First-principles data

Formula; Space group; Case; Functional; Volume per atom [Å³/atom]
rhombohedral ordered Si0.5Sn0.5; R3m, rhombohedral; -; GGA-PBEsol; 26.9
tetragonal ordered Sn0.1Si0.4Ge0.5; I-4, tetragonal; uniaxial [001] strain of +1%; PET-MAD-S 1.6 (machine-learned potential); 22.7
trigonal HgMg5S3Te3; P3m1, trigonal; -; GGA-PBEsol; 28.0
rhombohedral AlGaO6Sc2; R3, rhombohedral; -; MACE-MPA-0+D3(BJ) (machine-learned potential); 10.3